Computed values

bare InP(110), etch step PF3(g) → F (on 1 In) + PF2 (on 1 P) (PF3 breaking its P-F bond), 1.47 nm² cell by HSE06-D3(BJ)//r2SCAN+rVV10 (remark: not checked against measurements) -> E_ads before reaction (negative = bound) -0.51 eV, energy change from the separated reactants to the product -0.17 eV
clean (0001) face of AlN in the (2×2) aluminum-adatom phase, reaction Al(CH3)3(g) → Al(CH3)2* + CH3* (dissociative adsorption; Al(CH3)2 goes to the Al rest atom and CH3 to the Al adatom) at an adatom and the nearest rest atom (bare Al and bare Al), simulation box cross-sectional area: 1.00 nm2 by RPBE//r2SCAN+rVV10 (remark: not checked against measurements) -> adsorption energy E_ads of the reactant (negative = exothermic) -0.87 eV
(100)-oriented HfF4 surface, ligand transfer F* + Al(CH3)3 → CH3* + AlF(CH3)2, which hands CH3 to a top Hf atom (originally bonded to 6 F; already with 2 CH3 in place of as many F), periodic surface cell, 1.52 nm² in area by r2SCAN+rVV10 (remark: not checked against measurements) -> E_ads before reaction (negative = bound) -1.41 eV, ΔE_rxn (separated reactants → separated products, lowest-energy surface configuration found) 0.96 eV
hydrogen-terminated Si(111) surface, reaction GeH3(g) + H* → GeH4(g) (abstraction by a radical) at a surface Si atom, slab model with a 1.15 nm² lateral cell by rev-vdW-DF2//r2SCAN+rVV10 (remark: not checked against measurements) -> E_ads before reaction (negative = bound) -0.21 eV, E_rxn (separated products vs. separated reactants) -0.26 eV, ΔE_rxn from the separated reactants to the adsorbed products, prior to desorption -0.42 eV, desorption energy of the gas-phase product 0.16 eV
Ge(100)-(2×1), with one SH and one H on each dimer, and every SH on the same side of the row, etch step (*Ge)2(*GeH)Ge(SH) + HBr(g) → (*Ge)2(*GeH)GeBr + H2S(g) (HBr replacing SH), at the Ge that starts bonded to S at 2.27, Ge at 2.45, Ge at 2.46 and Ge at 2.51 Å, whose 2.27 Å bond breaks, 1.28 nm² cell by HSE06-D3(BJ)//r2SCAN+rVV10 with a CCSD(T) cluster correction (remark: not checked against measurements) -> adsorption energy E_ads before reaction (negative = exothermic) -0.30 eV, energy of reaction for infinitely separated reactants and products -0.37 eV, ΔE (separated reactants → adsorbed products) -0.60 eV, desorption energy E_des of the volatile product 0.23 eV
dehydroxylated α-quartz SiO2(0001) with siloxane bridges, etch step (*O)3SiF + HF(g) → (*O)2SiF2 + *OH (HF breaking the Si-O back bond; once the site has reacted with 1 HF), simulation box with 1.44 nm² in-plane area by r2SCAN+rVV10 (remark: not checked against measurements) -> adsorption energy E_ads before reaction (negative = exothermic) -0.34 eV, E_rxn (product minus isolated reactants) 0.12 eV, reaction energy ΔE at the best site identified (product minus isolated reactants) -0.41 eV
hexagonal La2O3(0001) surface, bare, etch step CH3F(g) → CH3 (on 1 O) + F (on 3 La), with the surface's La-O formed (CH3F breaking its C-F bond), simulation box with 1.20 nm² in-plane area by rev-vdW-DF2//r2SCAN+rVV10 (remark: not checked against measurements) -> adsorption energy E_ads before reaction (negative = exothermic) -0.36 eV, E_rxn (product minus isolated reactants) -1.42 eV
pristine CuO(111) surface, ligand transfer O* + Hacac → O-H* + acac*, which hands acac to a top Cu atom (originally bonded to 3 O), periodic surface cell, 1.39 nm² in area by r2SCAN+rVV10 (remark: not checked against measurements; r2SCAN+rVV10 distorts this crystal's cell) -> E_ads before reaction (negative = bound) -1.34 eV, energy change from the separated reactants to the product -1.82 eV, E_product − E_reactants, with the surface in its lowest-energy form found -2.32 eV
(100)-oriented LiF surface, ligand transfer F* + TiBr4 → Br* + TiFBr3, which hands Br to a top Li atom (originally bonded to 5 F), periodic surface cell, 1.18 nm² in area by ωB97M-V//r2SCAN+rVV10 (remark: not checked against measurements) -> E_ads before reaction (negative = bound) -0.49 eV, reaction energy at infinite separation of both reactants and products 0.06 eV
bare MgO(100), ligand transfer O* + SiF4 → O-SiF3* + F*, which hands F to a top Mg atom (originally bonded to 5 O), 1.41 nm² cell by RPBE//r2SCAN+rVV10 (remark: not checked against measurements) -> E_ads before reaction (negative = bound) -0.53 eV
(110)-oriented MgF2 surface, ligand transfer F* + Ga(CH3)3 → CH3* + GaF(CH3)2, which hands CH3 to a top Mg atom (originally bonded to 5 F), periodic surface cell, 1.58 nm² in area by ωB97M-V//r2SCAN+rVV10 (remark: not checked against measurements) -> E_ads before reaction (negative = bound) -0.99 eV
fluorinated α-Al2O3(0001), with 10.2 F per nm², ligand transfer F* + HBr → Br* + HF, which hands Br to a top Al atom (originally bonded to 2 O and 2 F), 1.37 nm² cell by r2SCAN+rVV10 (remark: not checked against measurements; the starting site has a lower form) -> E_ads before reaction (negative = bound) -0.40 eV, reaction energy at infinite separation of both reactants and products 0.20 eV
Si0.5Ge0.5(100) surface with OH on the Si atom and H on the Ge atom of every dimer, on alternating sides of the dimer row, etch step (*Ge)(*GeH)(*Si)Si(OH) + HCl(g) → (*GeH)(*Si)SiCl(OH) + *GeH (HCl breaking the Si-Ge back bond), reactant geometry at Si: r(Si–O) = 1.66, r(Si–Si) = 2.36, r(Si–Ge) = 2.39 and 2.47 Å, scissile bond 2.39 Å, A_cell = 1.22 nm² by r2SCAN+rVV10 (remark: not checked against measurements; one random arrangement of the alloy) -> adsorption energy E_ads before reaction (negative = exothermic) -0.50 eV, E_rxn (product minus isolated reactants) -0.40 eV
ScF3(100) at its sixfold site, ligand transfer F* + SiCl2(CH3)2 → Cl* + SiFCl(CH3)2, which hands Cl to a top Sc atom (originally bonded to 6 F), 1.62 nm² cell by RPBE//r2SCAN+rVV10 (remark: not checked against measurements) -> E_ads before reaction (negative = bound) 0.06 eV
hydroxylated wurtzite ZnO(0001) (5.6 bridging OH nm⁻²), reaction O-H* + InMe2(dmp) → O-InMe(dmp)* + CH4 (first ligand exchange; dmp = 3-dimethylaminopropyl), slab model with a 1.08 nm² lateral cell by ωB97M-V//r2SCAN+rVV10 (remark: not checked against measurements; the polar slab has an unscreened field) -> E_ads before reaction (negative = bound) -0.99 eV, E_rxn (separated products vs. separated reactants) -1.61 eV, energy change from the separated reactants to the separated products, at the energetically preferred site found -1.77 eV, ΔE_rxn from the separated reactants to the adsorbed products, prior to desorption -1.90 eV, desorption energy of the gas-phase product 0.28 eV
amorphous Si2N2O terminated with 1.7 NH2, 3.4 OH and 3.4 NH groups per nm², etch step (*O)Si(OH)3 + H2O(g) → *OH + Si(OH)4(g) (H2O breaking the last Si-O back bond; once the site has reacted with 2 H2O), at the silicon atom originally bound to oxygen at 1.62, 1.63, 1.63 and 1.68 Å, with the 1.68 Å bond being cleaved, 1.18 nm² slab model by RPBE//r2SCAN+rVV10 (remark: not checked against measurements; one patch of a glass that a learned potential made; one site of one small amorphous model; the surface is metastable, as it has a lower form) -> adsorption energy E_ads before reaction (negative = exothermic) -0.12 eV
adsorbate-free GaAs(001) with the c(4×4)α structure, reaction Sb(CH3)3(g) → Sb(CH3)2* + CH3* (dissociative adsorption; Sb(CH3)2 goes to the Ga atom and CH3 to the As atom) at the two atoms of one dimer (bare Ga and bare As), central dimer of the block, 1.28 nm² surface cell by RPBE//r2SCAN+rVV10 (remark: not checked against measurements) -> E_ads before reaction (negative = bound) -0.32 eV, energy change on going from the separated reactants to the product -0.20 eV
F-terminated bixbyite In2O3(111) (10.1 F nm⁻²), etch step HF(g) → F (on 1 In) + H (on 1 O) (HF splitting its H-F bond, starting over In and O), periodic surface cell, 1.78 nm² in area by HSE06-D3(BJ)//r2SCAN+rVV10 (remark: not checked against measurements; the surface has many forms, and lower ones may exist) -> E_ads before reaction (negative = bound) -1.00 eV, energy change from the separated reactants to the product -0.49 eV
pristine GaP(110) surface, etch step PF3(g) → F (on 1 Ga) + PF2 (on 1 P) (PF3 breaking its P-F bond), periodic surface cell, 1.25 nm² in area by HSE06-D3(BJ)//r2SCAN+rVV10 (remark: not checked against measurements) -> E_ads before reaction (negative = bound) -0.59 eV, energy change from the separated reactants to the product -0.34 eV
bare (110)-oriented rutile SnO2 surface, etch step *SnCl2 + HCl(g) → *SnCl2-Cl + H (on 1 O) (HCl splitting its H-Cl bond; once the site has reacted with 2 HCl), simulation box with 1.29 nm² in-plane area by HSE06-D3(BJ)//r2SCAN+rVV10 (remark: not checked against measurements; sensitive to the slab's thickness) -> adsorption energy E_ads before reaction (negative = exothermic) -0.30 eV
Cu(111) clean surface, reaction Ni(CO)4 → Ni(CO)3* + CO* (dissociative adsorption), slab model with a 0.88 nm² lateral cell by r2SCAN+rVV10 (remark: not checked against measurements) -> E_ads before reaction (negative = bound) -1.20 eV, energy change on going from the separated reactants to the product -1.36 eV, ΔE_rxn from the separated reactants to the product, at the most favourable site found -1.73 eV
bare TiN(100), reaction AlCl3 → AlCl2* + Cl* (dissociative adsorption), 1.16 nm² cell by r2SCAN+rVV10 (remark: not checked against measurements; its electronic state is in doubt) -> E_ads before reaction (negative = bound) -3.01 eV
Cl-terminated Ge(001)-(2×1), reaction SiH2Cl2(g) + Cl* → H* + SiHCl3(g) (exchange with a surface group; the two bonds swap partners) at a surface Sn atom next to Ge, slab model with a 2.56 nm² lateral cell by ωB97M-V//r2SCAN+rVV10 with a CCSD(T) cluster correction (remark: not checked against measurements) -> E_ads before reaction (negative = bound) -0.31 eV, E_rxn (separated products vs. separated reactants) -0.18 eV, ΔE_rxn from the separated reactants to the adsorbed products, prior to desorption -0.53 eV, desorption energy of the gas-phase product 0.36 eV
hydroxylated monoclinic HfO2 (-111) with terminal OH, bridging OH and H2O densities of 2.3, 2.3 and 2.3 nm⁻² respectively, reaction O-H* + HfCl4 → O-HfCl3* + HCl (first ligand exchange), simulation box cross-sectional area: 1.31 nm2 by rev-vdW-DF2//r2SCAN+rVV10 (remark: not checked against measurements; includes a rearrangement of the surface; other bonds change too) -> adsorption energy E_ads of the reactant (negative = exothermic) -2.37 eV